DFT results

When the (110) zirconium titanate surface in C2/m (thickness t = 11.0 Å) is calculated with r²SCAN, the surface energy per unit area is 0.83 J/m².

When the (110) SrCaTe2 surface in P4/mmm (thickness t = 16.2 Å) is calculated with r²SCAN, the surface energy per unit area is 0.33 J/m².

We ran PBE on the (001) PdNiGe surface in P4/nmm (thickness t = 12.4 Å) and found that its surface energy per unit area is 1.05 J/m².

When the (001) rutile molybdenum dioxide surface in P4_2/mnm (thickness t = 6.3 Å) is calculated with SevenNet-0 (machine-learned potential), the surface energy per unit area is 1.48 J/m².

When the (111) surface of L12 MnPt3 in Pm-3m (4.5 Å film) is calculated with r2SCAN+rVV10 (remark: doubtful: it includes the strain energy of another functional's geometry), the surface energy per unit area is 2.10 J/m².

When the (10-10) hcp aluminum surface (thickness t = 14.8 Å) is calculated with r²SCAN (remark: doubtful: it includes the strain energy of another functional's geometry), the surface energy per unit area is 0.93 J/m². In experiments on Al (Fm-3m), the mean surface energy is 0.98 J/m².

When a (10-10) slab of cadmoselite (cadmium selenide) (thickness t = 7.4 Å) is calculated with PBE+D3(BJ) (remark: doubtful: it includes the strain energy of another functional's geometry), the surface energy per unit area is 0.44 J/m².

We ran r²SCAN on the (110) surface of Li2ClF in P4/mmm (16.5 Å film) and found that its surface energy per unit area is -0.25 J/m².

When the (110) surface of NaAgO in I4/mmm (6.6 Å film) is calculated with MACE-MPA-0+D3(BJ) (machine-learned potential), the surface energy per unit area is 0.55 J/m².

When the (010) Ga3AlP2As2 surface in Cm (thickness t = 7.9 Å) is calculated with PBEsol, the surface energy per unit area is 0.78 J/m².

We ran MACE-MPA-0 (machine-learned potential) on the (010) TaIrSi surface in Pnma (thickness t = 5.7 Å) and found that its surface energy per unit area is 2.79 J/m².

We ran r²SCAN on the (101) titanium diantimonide surface in I4/mcm (thickness t = 4.4 Å) (remark: doubtful: it includes the strain energy of another functional's geometry) and found that its surface energy per unit area is 0.91 J/m².